Calculated properties

Q: What does optB88-vdW//rev-vdW-DF2 give for the Ni(CH2CHCH)_ads → Ni_ads + CH2CHCH_ads step on the Si-terminated NiSi2(111) surface (remark: this method puts whole depositions too far uphill)?
A: The reaction energy with each species adsorbed separately is -0.41 eV.

Q: What does RPBE on r2SCAN geometries give for glide on (110) with slip vector 1/2[1-10] in ZrN [No. 225] (3% compressive strain normal to the plane, including the work done against the constant normal stress) (remark: not checked against measurements)?
A: The unstable stacking-fault energy, relaxed only along the normal is 1826 mJ/m².